With hybrid DFT (HSE06), we obtain for a Sb dopant on a Hf site in HfSiO$_{4}$ (I4$_{1}$/amd) (spin magnetic moments of 0 and 1 μB in charge states +1 and 0, respectively) (remark: one charge is never the lowest (negative U)) a (0/+) level relative to the valence band maximum of 3.28 eV and a (0/+) level's depth below the conduction band minimum of 3.97 eV.
Calculations on a Zn vacancy in zinc selenide ZnSe (energetically preferred configuration in each charge state) with hybrid DFT (HSE06) (remark: not checked against measurements) yield a (-/0) level relative to the valence band maximum of 0.69 eV, a rate of change with pressure of E$_{T}$ − E$_{V}$ for the (0/-1) level of -69 meV/GPa and a pressure coefficient of the depth of the (0/-1) charge transition level below the conduction band edge of 141 meV/GPa.
Calculations on the F interstitial in quartz (SiO$_{2}$) (P3$_{2}$21) (spin magnetic moments of 1 and 0 μB in charge states 0 and -1, respectively) with DD-r²SCAN yield a (-/0) level relative to the valence band maximum of 3.90 eV and a (-/0) level's depth below the conduction band minimum of 6.68 eV.
With hybrid DFT (HSE06), we obtain for Ta on Al's site in α-Al2O3 (R-3c) (net spin 1 μB at charge +1 and 2 μB at charge 0) a (0/+) level relative to the valence band maximum of 5.53 eV and a (0/+) level's depth below the conduction band minimum of 2.59 eV.
Calculations on a defect pair of a F dopant on an O site and the H interstitial in hafnium zirconium oxide HfZrO$_{4}$ (Pc) (O site, 1 Hf + 2 Zr neighbours at a mean 2.11 Å, net moment 1 μB at charge +1 and 0 μB at charge 0, metastable form at charge +1) with hybrid DFT (HSE06) (remark: one charge is never the lowest (negative U)) yield a (0/+) level relative to the valence band maximum of 1.92 eV and a (0/+) level's depth below the conduction band minimum of 3.70 eV.
Calculations on a defect pair of a Mg dopant on a Si site and a Ti dopant on a Si site in 4H-SiC (both defects at cubic (k) sites of the Si sublattice, net magnetic moment 2 μB when the charge is 0 and 1 μB when it is -1) with hybrid DFT (HSE06) (remark: the spin is unsure) yield a (-/0) level relative to the valence band maximum of 0.63 eV and a (-/0) level's depth below the conduction band minimum of 2.51 eV.
Calculations on In on Sn's site in rutile SnO2 (P42/mnm) (net spin 1 μB at charge 0 and 0 μB at charge -1) with HISS (remark: this method missed its lab check) yield a (-/0) level relative to the valence band maximum of 1.19 eV and a (-/0) level's depth below the conduction band minimum of 2.86 eV.
Calculations on an In dopant on a Ta site in ferroelectric LiTaO$_{3}$ with hybrid DFT (HSE06) (remark: a charge may not be stable; the host's gap is unsure) yield a (3+/4+) level relative to the valence band maximum of 0.61 eV, a (3+/4+) level's depth below the conduction band minimum of 4.82 eV, a (2+/3+) level relative to the valence band maximum of 0.82 eV and a (2+/3+) level's depth below the conduction band minimum of 4.61 eV.
Calculations on Al on C's site next to interstitial H in C (Fd-3m) (net spin 0 μB at charge 0 and 1 μB at charge -1) with HISS (remark: the pair isn't bound at some charges; this method missed its lab check) yield a (-/0) level relative to the valence band maximum of 4.75 eV and a (-/0) level's depth below the conduction band minimum of 1.27 eV.
With DFT (r2SCAN), we obtain for La on Hf's site next to Ta on Hf's site in HfO2 (Pca21) (in its lowest form at each charge) (remark: its two charges lie on unlike sites or axes; not checked against measurements) a (-/0) level relative to the valence band maximum of 4.05 eV, a rate of change with pressure of E$_{T}$ − E$_{V}$ for the (0/-1) level of 13 meV/GPa and a pressure coefficient of the depth of the (0/-1) charge transition level below the conduction band edge of -2 meV/GPa.
Calculations on the Cl interstitial in cubic La$_{2}$O$_{3}$ with G0W0 from r²SCAN + r²SCAN relaxation energies (remark: a lower state may be missing; r2SCAN misplaces the host's 4f levels; the host's gap may be too narrow; the guest may have taken a host atom's site; not converged with the cell's size; not checked against measurements) yield a (-/+) level relative to the valence band maximum of 1.26 eV.
With hybrid DFT (HSE06), we obtain for a Pt dopant on an Al site in indium aluminum arsenide In$_{3}$AlAs$_{4}$ (P$\bar{4}$3m) (ordered alloy) (remark: spin-orbit coupling matters here, and is left out; less sure for a partly filled d or f shell; a charge may not be stable; a lower state may be missing) a (+/2+) level relative to the valence band maximum of 0.01 eV and a (+/2+) level's depth below the conduction band minimum of 1.02 eV.
Calculations on P_W point defect in suspended monolayer 2H-WS$_{2}$ with hybrid DFT (HSE06) (remark: such values missed their lab check) yield a (0/+) level relative to the valence band maximum of 0.22 eV, a (0/+) level's depth below the conduction band minimum of 2.14 eV, a charge-state transition energy E(+1/0) on the absolute vacuum scale of -5.89 eV, a (-/0) level relative to the valence band maximum of 1.19 eV, a (-/0) level's depth below the conduction band minimum of 1.17 eV and a charge-state transition energy E(0/-1) on the absolute vacuum scale of -4.92 eV.
With DFT (r2SCAN), we obtain for a Si dopant on an Y site in cubic Y$_{2}$O$_{3}$ (Ia$\bar{3}$) (Y site surrounded by 6 O atoms averaging 2.28 Å away, m$_{tot}$(q = 0) = 1 μB, m$_{tot}$(q = -1) = 0 μB, q = -1 not in its ground-state configuration) (remark: one charge is never the lowest (negative U); one charge would lose its carrier to a band; the host itself traps this carrier about as well; this method missed its lab check) a (-/0) level relative to the valence band maximum of 4.84 eV and a (-/0) level's depth below the conduction band minimum of -0.17 eV.
Calculations on a defect pair of a Li dopant on a Ga site and a Sc dopant on a Ga site in gallium nitride GaN (spin magnetic moments of 1 and 0 μB in charge states -1 and -2, respectively) with HISS (remark: this method missed its lab check) yield a (2-/-) level relative to the valence band maximum of 1.55 eV and a (2-/-) level's depth below the conduction band minimum of 2.51 eV.
Calculations on a Nb dopant on an In site in indium phosphide InP (energetically preferred configuration in each charge state) with DD-r²SCAN yield a (+/2+) level relative to the valence band maximum of 0.28 eV, a rate of change with pressure of E$_{T}$ − E$_{V}$ for the (+2/+1) level of -20 meV/GPa and a pressure coefficient of the depth of the (+2/+1) charge transition level below the conduction band edge of 107 meV/GPa.